DFT results

At the optB88-vdW level, RuPtAl2 (Pmmm) shows an atomic volume of 14.3 Å³ per atom.